Simulation summary

In-Ga-Zn oxide (amorphous, 1:3:2 metal atomic ratio), O atom (bonded to 1 In, 1 Ga and 1 Zn; 2.98 Å from the defect) at an O vacancy holding one H (charge +1; as H on metal; the missing O was bonded to 3 Ga; nearest metals Ga at 1.7 Å, Ga at 1.9 Å, Ga at 2.0 Å, Zn at 3.5 Å and Zn at 3.5 Å) | r2SCAN (remark: not checked against measurements; a learned potential made the glass; without the cell's charged background, about 0.2 eV higher per unit of positive charge; with the core hole its sign may differ) | O 1s binding energy shift without final-state effects, relative to the O average in the defect-free film: -0.07 eV | O 1s BE shift (initial state only, same atom, defective minus pristine): 0.09 eV
SiH2(NEt2)2 adsorbed on bare AlN(10-10), molecular adsorption, coverage 0.59 nm⁻² | rev-vdW-DF2//r2SCAN+rVV10 (remark: not checked against measurements; partly dissociated, with a bond stretched by over 18%) | adsorption energy (negative if bound): -4.11 eV
dissociation of an isolated SiH2(OH) molecule into SiH(OH) and H⁻ upon capture of a free electron | PBE0-D3(BJ)//ωB97X-D3(BJ) (remark: not checked against measurements) | 0 K thermochemical threshold energy: 1.86 eV
CH3C(C)CH2* → CH3C(C)CH* + H* on Al/Ni-terminated NiAl(110) | harmonic transition-state theory on optB88-vdW//rev-vdW-DF2 (remark: the same calculation in rev-vdW-DF2 missed its lab check on barriers) | decadic logarithm of the forward rate coefficient in s⁻¹ at 200 °C: 3.0 | decadic logarithm of the forward rate coefficient in s⁻¹ at 300 °C: 4.7 | decadic logarithm of the forward rate coefficient in s⁻¹ at 400 °C: 6.0 | base-10 logarithm of the per-site reverse rate constant in s⁻¹ at 300 °C and unit coverages: 5.3
[Sn(NH3)3(H2O)2]2+ in water, roughly square pyramidal, singlet | B3LYP-D4/C-PCM with no outer waters | shortest bond length from Sn to ammonia: 2.311 Å | longest bond length from Sn to ammonia: 2.375 Å | min. Sn–water bond length: 2.794 Å | longest Sn–water bond distance: 2.808 Å
Si0.5Ge0.5(100)-(2×1), with one H on each dimer atom, surface Ge atom (bonded to H and 2 Ge, and to Cl of the adsorbate; level with the adsorbate-free surface's top heavy atom) beside reacted Cl2 (split into Cl (on Ge) and Cl (on Si)), coverage 0.82 per nm² | r2SCAN+rVV10 (remark: one random arrangement of the alloy; other products may be lower) | bonded Ge–H distance: 1.54 Å | germanium–germanium bond length: 2.44 Å | substrate–adsorbate bond distance d(Ge–Cl): 2.18 Å
a-InGaZnO4, In atom (bonded to 6 O; 3.95 Å from the defect) at an O vacancy holding one H (charge -1; as H on metal; the missing O was bonded to 2 Ga and 1 Zn; nearest metals Zn at 1.6 Å, Ga at 1.8 Å, Ga at 1.9 Å, Zn at 3.2 Å and In at 3.3 Å) | r2SCAN (remark: not checked against measurements; a learned potential made the glass; it may ionize in a larger cell; metals trap two of the electrons, and in HSE06 such forms are almost never as stable as charge +1; without the cell's charged background, about 0.2 eV higher per unit of positive charge; with the core hole its sign may differ) | In 1s binding energy shift without final-state effects, relative to the In average in the defect-free film: 0.00 eV | In 1s BE shift (initial state only, same atom, defective minus pristine): -0.02 eV
dissociation of an isolated CF3NF2 molecule into NF2CF2 and F⁻ upon capture of a free electron, parent molecule: pentafluoromethylamine | CCSD(T)//ωB97X-D3(BJ) (remark: not checked against measurements) | 0 K thermochemical threshold energy: 2.06 eV
amorphous In-Ga-Zn oxide (In:Ga:Zn = 1:1:2), O atom (neighbours Zn at 1.95 Å (which has 5 O), Zn at 1.96 Å (4 O), Zn at 2.07 Å (4 O), In at 2.20 Å (4 O); 3.38 Å from the defect) at an O vacancy (charge 0; the missing O was bonded to 2 In and 2 Zn; nearest metals Zn at 1.7 Å, In at 1.7 Å, In at 2.3 Å, Zn at 3.0 Å and Ga at 3.5 Å) | r2SCAN (remark: not checked against measurements; a learned potential made the glass; the structure isn't a minimum in HSE06; with the core hole its sign may differ) | O 1s binding energy shift without final-state effects, relative to the O average in the defect-free film: 0.18 eV | O 1s BE shift (initial state only, same atom, defective minus pristine): -0.24 eV
InN(10-10) surface without adsorbates, reaction Al(CH3)3(g) → Al(CH3)2* + CH3* (dissociative adsorption; Al(CH3)2 goes to the N atom and CH3 to the In atom) at two bonded surface atoms (bare In and bare N), A = 1.61 nm² per surface cell | HSE06-D3(BJ)//r2SCAN+rVV10 (remark: not checked against measurements) | energy of adsorption before reaction, with negative values for bound states: -2.60 eV | reaction energy relative to the separated reactants: -3.10 eV
adsorbed titanium atom on a freestanding β-Sb monolayer | rev-vdW-DF2 | stable defect charge q (E_F = midgap): 0.00 e
CH3CCH adsorbed on C54-TiSi2(111) with Si termination | detailed balance with unit sticking on rev-vdW-DF2 (remark: this method missed its lab check on binding energies) | log10(k_des/s⁻¹) at 200 °C: -6.6 | log10(k_des/s⁻¹) at 300 °C: -2.4 | log10(k_des/s⁻¹) at 400 °C: 0.5